Simulation summary

Within r2SCAN, GaZnY3 (space group Cmcm, #63) is found to have a shear modulus G of 38.4 GPa, an E-modulus of 95.0 GPa, a Poisson's ratio ν of 0.24, a volumetric mass density of 5.36 g/cc, a modulus of hydrostatic compression of 59.9 GPa and a universal anisotropy index A^U of 0.63.